With GAM, we obtain for SnPb3SeTe3 [P4/mmm] (+1% biaxial strain in the (001) plane) (remark: without LO-TO splitting) a highest phonon wavenumber at q = 0 (without LO–TO splitting) of 106 cm^-1.

Calculations on ordered Si0.5Ge0.5O2 [Cc] (+1.6% biaxial strain in the (001) plane, other dimensions held) with DFT-PBEsol (remark: without LO-TO splitting) yield a highest phonon wavenumber at q = 0 (without LO–TO splitting) of 1084 cm^-1.

With PET-OMAD-S+D3(BJ) (machine-learned potential), we obtain for CdRuSrH6 [Cm] (remark: without LO-TO splitting) a highest phonon wavenumber at q = 0 (without LO–TO splitting) of 1880 cm^-1.

With MACE-MPA-0 (machine-learned potential), we obtain for Ir4CuAl3 [P4/mmm] (remark: without LO-TO splitting) a highest phonon wavenumber at q = 0 (without LO–TO splitting) of 388 cm^-1.